First-principles data

CH₃NH(ads) → CH₂NH(ads) + H(ads) on Al-terminated γ-TiAl(110) was studied in harmonic transition-state theory on r²SCAN+rVV10//rev-vdW-DF2 (remark: the same calculation in rev-vdW-DF2 missed its lab check on barriers; the slab's lower magnetic state isn't used), where its log10 of the forward rate constant in s⁻¹ (200 °C) equals -1.7, its log10 of the forward rate constant in s⁻¹ (300 °C) equals 0.8, its log10 of the forward rate constant in s⁻¹ (400 °C) equals 2.6 and its log10 of the backward rate constant in s⁻¹ (300 °C, per site at unit coverages) equals 2.5.